First-principles data

| compound | symmetry | system | theory | remark | result | expt. |
|---|---|---|---|---|---|---|
| cubic intermetallic RuPb | Pm3̄m, cubic | - | WC | doubtful | density of states within about 0.2 eV of the Fermi level 0.301 states/eV per atom | - |
| tetragonal yttrium nickel copper silicide (YNiCuSi₂) | I4̄m2, tetragonal | - | DFT (PBEsol) | - | resistivity times mean free path, ρλ (along c) 8.338 10⁻¹⁶ Ω m² | - |
| Li2ZrO3 | Cmmm | - | HSE06 hybrid DFT | - | lattice constant a 4.192 Å; lattice constant b 9.505 Å; lattice constant c 3.220 Å; density 3.963 g/cm³; mean distance to the nearest neighbour 1.978 Å | Li2ZrO3 (C2/c): density 4.15 g/cm³ |
| monoclinic Hg₄Se₃Te | Cm, monoclinic | using the Cd₄Se₃Te cell parameters | DFT (PBEsol) | - | mean distance to the nearest neighbour 2.648 Å; mean distance from the Hg site to its 4 nearest neighbours 2.683 Å | - |
| alpha-ThSi2-type LaGe₂ | I4₁/amd, tetragonal | +1.5% strain along [001], no Poisson relaxation | r2SCAN meta-GGA | - | lowest optical phonon at the zone centre (negative if imaginary) 58.89 cm⁻¹ | - |
| monoclinic cadmium mercury sulfide (CdHgS₂) | C2, monoclinic | +1.2% isotropic strain within the (010) plane | r2SCAN meta-GGA | - | calculated band gap 1.15 eV | - |
| cubic intermetallic CaCd₃ | Pm3̄m, cubic | - | r2SCAN meta-GGA | - | volume 24.5 Å³ per atom | - |
| tetragonal intermetallic BaCa₃Pd | I4mm, tetragonal | - | PET-OMat-S (machine-learned potential) | - | elastic constant C44 8.65 GPa; Poisson's ratio (Hill average) 0.254; longitudinal speed of sound in a polycrystal 3.220 km/s; transverse speed of sound in a polycrystal 1.849 km/s; elastic Debye temperature 178.7 K | - |
| monoclinic Rb₂ZrClI₃Br₂ | Cm, monoclinic | +3% strain along [001], no Poisson relaxation | DFT-LDA | - | calculated band gap 1.73 eV | - |
| tetragonal intermetallic Mg₂ZrIn | P4/mmm, tetragonal | - | HISS | without LO-TO splitting | highest zone-center phonon frequency 230 cm⁻¹ | - |
| monoclinic intermetallic Ni₂PtAu₉ | C2/m, monoclinic | - | HSE06 hybrid DFT | - | net magnetic moment 0.18 μB per atom | - |
| Ba2HgS2Br2 | C2/m | - | SevenNet-0 (machine-learned potential) | - | bulk modulus 8 GPa | - |